First-principles data

1. Au₂ScYGe₂ (space group P3m1, trigonal): PET-OMat-S (machine-learned potential) C44 53.12 GPa, Poisson's ratio (Voigt–Reuss–Hill average) 0.294, aggregate compressional wave velocity VP 4.092 km/s, isotropic aggregate VS 2.211 km/s, elastic-constant Debye temperature TD 270.1 K
2. ditungsten nitride (space group P6₃/mmc, hexagonal), (0001)-plane biaxial strain: +0.8%: r2SCAN meta-GGA (remark: without LO-TO splitting) highest phonon wavenumber at q = 0 (without LO–TO splitting) 565 cm⁻¹
3. AlCdSbSe (space group R3m, rhombohedral): GW (G0W0 from HSE06) computed E_gap 1.58 eV
4. Ba₂GeSe₄ (space group Ama2, orthorhombic), (001)-plane biaxial strain: -1.6%: DFT (PBEsol) computed E_gap 1.58 eV
5. ordered ZrTe₁.₇₅Se₀.₂₅ (space group P3m1, trigonal): rVV10 B0 30 GPa
6. ordered Cd₀.₂Zn₀.₈Se₀.₄Te₀.₆ (space group R3m, rhombohedral): Stillinger-Weber (force field) volume 26.9 Å³/atom
7. Pb₃Ge₂SeTe₄ (space group R3m, rhombohedral): r2SCAN meta-GGA (remark: doubtful: it includes the strain energy of another functional's geometry) formation energy from the elements -0.31 eV atom⁻¹
8. CuMoVTi (space group F4̄3m, cubic): MACE-MPA-0 (machine-learned potential) B0 156 GPa
9. Sc₂KF₇ (space group Cmmm, orthorhombic): DFT (PBEsol) lowest ω_opt(Γ) (< 0 if imaginary) 79.57 cm⁻¹, direction-averaged optical dielectric constant 2.430, static refractive index n(0) averaged over directions 1.559
10. CuAgSb (space group F4̄3m, cubic), -4.5% biaxial (001) strain at constant perpendicular cell length: HSE06 hybrid DFT computed E_gap 0.00 eV
11. Ag₂Ca (space group Imma, orthorhombic): OFR2 density of states within about 0.2 eV of the Fermi energy 0.381 states/eV per atom
12. ordered CdS₀.₂₅Se₀.₇₅ (space group P4̄m2, tetragonal): Stillinger-Weber (force field) volume 26.9 Å³/atom
13. Al₅PtRu₄ (space group P4/mmm, tetragonal): r2SCAN meta-GGA volumetric mass density 9.078 g/cc, mean nearest-neighbour (NN) spacing 2.569 Å, unit-cell parameter a 3.006 Å, cell parameter along the c axis 14.86 Å, mean distance d_avg of the 8 nearest atoms from the Pt site 2.670 Å
14. Cu₂ScLaO₄ (space group P3̄m1, trigonal): r²SCAN+rVV10 computed direct band gap 2.527 eV
15. Al₂BP₃ (space group P3m1, trigonal), pressurized to 1.5 GPa: HSE06 hybrid DFT computed E_gap 1.77 eV
16. B₇NP₆ (space group I4̄m2, tetragonal): evGW0@r²SCAN computed direct band gap 1.346 eV
17. ZnCu₂SiSeSTe₂ (space group Cm, monoclinic): DFT (PBEsol) formation energy from the elements -0.27 eV atom⁻¹
18. PtPd₃ (space group I4/mmm, tetragonal), lattice parameters set to Rh₃Pt values: DFT-LDA density of states within about 0.2 eV of the Fermi energy 1.837 states/eV per atom, mean carrier speed at the Fermi energy 2.998 10⁵ m/s
19. In₂Rh (space group Fm3̄m, cubic), lattice parameters set to AuIn₂ values: r2SCAN meta-GGA (remark: without LO-TO splitting) highest phonon wavenumber at q = 0 (without LO–TO splitting) 113 cm⁻¹
20. Pd2In (space group R3m): DFT (PBEsol) lowest ω_opt(Γ) (< 0 if imaginary) 94.06 cm⁻¹, basal-plane resistivity due to electron-phonon scattering at 300 K 8.430 uOhm cm, ρph(300 K) along c 9.465 uOhm cm, electron-phonon coupling strength λ 0.269, 300 K electron mean free path 13.08 nm
21. IrLuF₆ (space group R3̄, rhombohedral): BLYP computed direct band gap 2.101 eV
22. LaEu₄Ba (space group P4/mmm, tetragonal): HSEsol density of states within about 0.2 eV of the Fermi energy 1.189 states/eV per atom, spin polarization around the Fermi energy 18.51 %, largest single-site spin moment (m_max) 7.270 μ_B
23. MoTiGe₂Si₂ (space group C2, monoclinic): r2SCAN meta-GGA electron-phonon coupling strength λ 0.407, 300 K electron mean free path 5.379 nm
24. chalcopyrite SnMgP₂: HSE06 hybrid DFT (remark: doubtful: it includes the strain energy of another functional's geometry) formation energy from the elements -0.38 eV atom⁻¹